Simulation summary

When C on Si's site near the interface of nitrided SiO2 on the polar faces of 4H-SiC (1.1 Å into the 4H-SiC from interface 2, the C face, (000-1), of 4H-SiC against nitrided SiO2, at a site bonded to 2 C + 2 N) is calculated with TASK (remark: one site in one model; its depth differs with its charge; the same calculation in HSE06 missed its lab check), the U_eff = E(q+1) + E(q−1) − 2E(q) at q = -3 is 0.04 eV.

When O_i near the a-Al2O3/a-SiO2 interface (5.6 Å into amorphous SiO2 from interface 1, bonded to 1 O + 1 Si at charge +1 and to 2 Si at charge -2) is calculated with hybrid DFT (HSE06) (remark: one site in one model; not converged with the cell's size; this method missed its lab check), the U_eff = E(q+1) + E(q−1) − 2E(q) at q = 0 is 3.62 eV and the U_eff = E(q+1) + E(q−1) − 2E(q) at q = -1 is -0.78 eV.